Calculated properties

When Ru2MoGa (P4/mmm) is calculated with r²SCAN, the mean atoms-in-molecules (AIM) charge on Ru is -0.61 e, the mean atoms-in-molecules (AIM) charge on Mo is 0.73 e and the mean atoms-in-molecules (AIM) charge on Ga is 0.50 e.
When Zr4InC2S (P-6m2, No. 187) is calculated with r²SCAN, the unscreened Drude plasma frequency ħω_p is 2.99 eV, the lowest of the three principal unscreened plasma energies is 1.82 eV, the lowest plasmon energy ħω_pl is 16.86 eV, the solar absorptance at zero transmittance is 48 %, the T_lum (film thickness 10 nm) is 31 % and the hyperbolic bandwidth is 0.00 eV.
We ran r2SCAN+rVV10 on cubic antiperovskite Rb3OBr and found that its mean atoms-in-molecules (AIM) charge on Rb is 0.79 e, its mean atoms-in-molecules (AIM) charge on O is -1.52 e and its mean atoms-in-molecules (AIM) charge on Br is -0.85 e.
We ran r2SCAN+rVV10 on C15H9BF2O3 (P-1, No. 2) and found that its stiffness coefficient c11 is 15.1 GPa, its stiffness coefficient c12 is 8.4 GPa, its stiffness coefficient c13 is 9.6 GPa, its stiffness coefficient c22 is 35.0 GPa, its stiffness coefficient c23 is 5.2 GPa and its stiffness coefficient c33 is 28.5 GPa.